Formula & System & Method & Remark & Intrinsic coercive field from the path's steepest slope (forward) [MV/cm] & Intrinsic coercive field from the path's steepest slope (backward) [MV/cm] \\
\hline
wurtzite GaN with Y on 33.3% of the cation sites & (0001) film at 0% biaxial strain, one quasi-random Ga32Y16N48 cell, uniform polarization reversal through the layered hexagonal structure & LDA & the same calculation in r2SCAN+rVV10 missed its lab check; real films switch at far lower fields & 27.5 & 27.6 \\
wurtzite GaN containing 8.33 at.% yttrium relative to total cations & uniform switching path through layered-hexagonal, (0001) film, ε_biax = -2%, one quasirandom Ga44Y4N48 cell & r2SCAN+rVV10 & this method missed its lab check; real films switch at far lower fields & 49.7 & 49.4 \\
polar orthorhombic (Pca21) Hf0.5Zr0.5O2 with Ca on 3.12% of the cation sites and compensating vacancies on 1.56% of the O sites & (111) film at -1% biaxial strain, one quasi-random Zr16Hf15CaO63 cell, uniform polarization reversal through the tetragonal structure & PBEsol & the same calculation in r2SCAN+rVV10 missed its lab check; real films switch at far lower fields & 9.8 & 9.7 \\
HfO2:Sr (Pca2₁, 3.12% cation-site substitution, 1.56% of O sites vacant for charge balance) & (111) layer under equibiaxial strain of -1%, one Hf31SrO63 special quasi-random cell, domain-wall-free switching through Pbcm with oxygen displaced across the cation layers & LDA & the same calculation in r2SCAN+rVV10 missed its lab check; real films switch at far lower fields & 20.0 & 21.4 \\
Pca2_1 Hf0.5Zr0.5O2:(Ga,Sc) with 3.12% Ga and 3.12% Sc on the cation sublattice and 1.56% charge-compensating V_O on the O sublattice & zero stress, single Hf15Zr15GaScO63 SQS, homogeneous polarization switching via the tetragonal phase & r2SCAN & the same calculation in r2SCAN+rVV10 missed its lab check; real films switch at far lower fields & 11.8 & 7.7 \\
polar orthorhombic (Pca21) HfO2 with Cd on 3.12% of the cation sites and compensating vacancies on 1.56% of the O sites & stress-free, one quasi-random Hf31CdO63 cell, uniform polarization reversal with the polar and spacer layers swapping roles & LDA & the same calculation in r2SCAN+rVV10 missed its lab check; another path to the same state is lower; real films switch at far lower fields & 22.5 & 20.2 \\
polar o-ZrO2 with 3.12% of the cations replaced by Te & stress-free boundary conditions, one quasirandom Zr31TeO64 simulation cell, whole-cell polarization switching that swaps polar and spacer layers & r2SCAN+rVV10 & this method missed its lab check; another path to the same state is lower; real films switch at far lower fields & 16.8 & 16.8 \\
HfO2 in the polar orthorhombic Pca2_1 phase & (011)-oriented layer strained biaxially by -1%, whole-crystal polarization flip where former spacer layers turn polar and former polar layers turn into spacers & r2SCAN & the same calculation in r2SCAN+rVV10 missed its lab check; real films switch at far lower fields & 18.8 & 18.6 \\
Hf0.5Zr0.5O2:Mg (Pca2₁, 3.12% cation-site substitution, 1.56% of O sites vacant for charge balance) & (001) film, -2% biaxial strain, Zr16Hf15MgO63 SQS cell, homogeneous polarization switching with polar and spacer layers interchanged & r2SCAN & the same calculation in r2SCAN+rVV10 missed its lab check; real films switch at far lower fields & 11.9 & 10.1 \\
Hf0.5Zr0.5O2:Y (Pca2₁, 6.25% cation-site substitution, 1.56% of O sites vacant for charge balance) & (001) layer under equibiaxial strain of 0%, one Hf15Zr15Y2O63 special quasi-random cell, domain-wall-free switching through Pbcm with oxygen displaced across the cation layers & r2SCAN+rVV10 & this method missed its lab check; real films switch at far lower fields & 17.3 & 16.4 \\
polar orthorhombic (Pca21) Hf0.5Zr0.5O2 with Gd on 6.25% of the cation sites, Sc on 6.25% of the cation sites and compensating vacancies on 3.12% of the O sites & stress-free, one quasi-random Hf14Zr14Gd2Sc2O62 cell, uniform polarization reversal with the polar and spacer layers swapping roles & r2SCAN & the same calculation in r2SCAN+rVV10 missed its lab check; the polar phase is strongly distorted; real films switch at far lower fields & 6.3 & 1.7 \\
wurtzite AlN containing 33.3 at.% scandium relative to total cations & uniform switching path through layered-hexagonal, (0001) film, ε_biax = -2%, one quasirandom Al32Sc16N48 cell & r2SCAN+rVV10 & this method missed its lab check; real films switch at far lower fields & 31.2 & 31.2 \\
Y,Nb-codoped polar orthorhombic HfO2 (Pca2₁) with 12.5% Y and 12.5% Nb on the cation sites & stress-free boundary conditions, one quasirandom Hf24Y4Nb4O64 simulation cell, whole-cell polarization switching that swaps polar and spacer layers & PBEsol & the same calculation in r2SCAN+rVV10 missed its lab check; another path to the same state is lower; real films switch at far lower fields & 11.6 & 12.8 \\
polar orthorhombic (Pca21) ZrO2 with Sr on 3.12% of the cation sites and compensating vacancies on 1.56% of the O sites & (001) film at +2% biaxial strain, one quasi-random Zr31SrO63 cell, uniform polarization reversal with the polar and spacer layers swapping roles & PBEsol & the same calculation in r2SCAN+rVV10 missed its lab check; real films switch at far lower fields & 24.4 & 17.5 \\
ZrO2:Gd (Pca2₁, 6.25% cation-site substitution, 1.56% of O sites vacant for charge balance) & (111) layer under equibiaxial strain of +1%, one Zr30Gd2O63 special quasi-random cell, domain-wall-free switching through Pbcm with oxygen displaced across the cation layers & r2SCAN & the same calculation in r2SCAN+rVV10 missed its lab check; real films switch at far lower fields & 16.1 & 15.2 \\
Sn-doped polar orthorhombic (Pca2_1) HfO2 with Sn on 6.25% of the cation sites and uncompensated vacancies on 1.56% of the O sites & zero stress, single Hf30Sn2O63 SQS, homogeneous polarization switching via Pbcm, O ions crossing the cation planes & LDA & the same calculation in r2SCAN+rVV10 missed its lab check; real films switch at far lower fields & 16.3 & 17.4 \\